Computed values

| Compound | Space group | System | Theory | Remark | E_surf [J m⁻²] |
|---|---|---|---|---|---|
| Mg2C3 (100) | C2/m | 9.3-Å-thick slab | PBEsol | - | 1.78 |
| GeSiC (110) | I41md | 5.9-Å-thick slab | PBEsol | - | 1.77 |
| Co3Fe2 (0001) | R-3m | 12.1-Å-thick slab | WC | doubtful: it includes the strain energy of another functional's geometry | 2.97 |
| AlIrBaO6 (11-20) | P312 | 10.1-Å-thick slab | HSE06 | doubtful: it includes the strain energy of another functional's geometry | 0.62 |
| NiRhRu4 (11-20) | P3m1 | 6.7-Å-thick slab | PET-OMat-S (machine-learned potential) | - | 2.86 |
| TiSi2-type Al2Ru (010) | - | 6.0-Å-thick slab | HSE03 | doubtful: it includes the strain energy of another functional's geometry | 2.64 |
| TiCaN2 (100) | Pmmn | 5.4-Å-thick slab | HISS | doubtful: it includes the strain energy of another functional's geometry | 1.50 |
| AgCo4Se8 (001) | F-43m | 10.0-Å-thick slab | r2SCAN | - | 0.38 |
| ZnCd4SeTe4 (100) | I-4m2 | 9.0-Å-thick slab | optPBE-vdW | doubtful: it includes the strain energy of another functional's geometry | 0.32 |
| TiSiSb (100) | P4/nmm | 5.4-Å-thick slab | PET-OMAD-S (machine-learned potential) | - | 1.59 |
| CoHfSi (100) | P4/nmm | 5.5-Å-thick slab | BEEF-vdW | doubtful: it includes the strain energy of another functional's geometry | 2.59 |
| InZnY2 (110) | P4/mmm | 12.7-Å-thick slab | PBEsol | - | 1.16 |
| Ni2Co7 (10-10) | P-31m | 11.0-Å-thick slab | r2SCAN | - | 2.60 |
| Al3Ru2Mg (101) | P4/mmm | 11.7-Å-thick slab | HSE06 | doubtful: it includes the strain energy of another functional's geometry | 2.28 |
| Ni12Co5Fe (100) | Cmmm | 10.4-Å-thick slab | HSE06 | doubtful: it includes the strain energy of another functional's geometry | 1.83 |
| AlZnPd2Sr (100) | I-4m2 | 8.3-Å-thick slab | PBEsol | - | 1.11 |